Simulation summary

Ir4Rh4Zn4Al3Ga (P-42m) / r²SCAN / D_calc: 12.37 g/cm³ / nearest-neighbor distance averaged over all atoms: 2.576 angstrom / unit-cell parameter a: 5.978 angstrom / lattice parameter c: 5.985 angstrom / mean Ga-site bond distance (CN = 14): 2.758 angstrom
Rh3Au5 (I-4m2) / GGA-PBEsol / D_calc: 17.16 g/cm³ / nearest-neighbor distance averaged over all atoms: 2.771 angstrom / unit-cell parameter a: 3.934 angstrom / lattice parameter c: 16.18 angstrom / mean Au-site bond distance (CN = 12): 2.814 angstrom
W4CoGaS8 (F-43m) / GGA-PBEsol / D_calc: 7.901 g/cm³ / nearest-neighbor distance averaged over all atoms: 2.217 angstrom / unit-cell parameter a: 9.803 angstrom / mean W-site bond distance (CN = 6): 2.458 angstrom
BAlPSb (P-4m2) / r²SCAN / D_calc: 4.083 g/cm³ / nearest-neighbor distance averaged over all atoms: 2.250 angstrom / unit-cell parameter a: 3.741 angstrom / lattice parameter c: 11.07 angstrom / mean B-site bond distance (CN = 4): 2.213 angstrom